[PBEsol] monoclinic ordered Hf₀.₅Ti₀.₅VSi₂ (space group Pm): density of states within about 0.2 eV of the Fermi energy = 0.648 states/eV per atom
[PBEsol] trigonal lanthanum titanium trioxide (LaTiO₃) (space group P3m1): density of states within about 0.2 eV of the Fermi energy = 0.512 states/eV per atom, degree of spin polarisation around E_F = 91.15 %, largest local spin magnetic moment μ_spin = 0.821 μ_B; vs measured: LaTiO3 (orthorhombic distorted perovskite, Pnma): ordered moment = 0.45 μB (for Ti)
[PBE] TiCO4 (space group Cmmm), on the lattice of TiSiO4: density of states within about 0.2 eV of the Fermi energy = 0.104 states/eV per atom
[PBEsol] tetragonal In₂LaSiGe (space group I4mm): density of states within about 0.2 eV of the Fermi energy = 0.577 states/eV per atom
[r²SCAN+rVV10] orthorhombic AgW₃ (space group Cmmm), external pressure of 4.5 GPa: density of states within about 0.2 eV of the Fermi energy = 0.565 states/eV per atom, mean carrier speed at the Fermi energy = 5.666 10⁵ m/s
[LAK] tetragonal ordered CuSe₀.₂₅Te₀.₇₅ (space group P4mm): density of states within about 0.2 eV of the Fermi energy = 0.520 states/eV per atom
[revPBE] B2 NiAl (space group Pm-3m), -0.75% biaxial strain in the (001) plane: density of states within about 0.2 eV of the Fermi energy = 0.434 states/eV per atom, mean carrier speed at the Fermi energy = 7.120 10⁵ m/s, E_strained − E_unstrained = 0.470 meV per atom, mean in-plane stress (negative in compression) = -0.912 GPa
[revTPSS] TiAl3-type Pd₃V, lattice parameters set to TaPd₃ values: density of states within about 0.2 eV of the Fermi energy = 0.827 states/eV per atom, mean carrier speed at the Fermi energy = 3.079 10⁵ m/s, degree of spin polarisation around E_F = 38.20 %, largest local spin magnetic moment μ_spin = 0.805 μ_B